Formula; Space group; Functional; Shear modulus (VRH average) [GPa]; Polycrystalline Young's modulus (Hill) [GPa]; Elastic modulus C11 [GPa]; Elastic modulus C12 [GPa]; Elastic modulus C13 [GPa]; Elastic modulus C33 [GPa]
Ba4NaSb3O; I4/mcm; MACE-MPA-0+D3(BJ) (machine-learned potential); 18.06; 45.01; 50.72; 13.33; 21.20; 54.28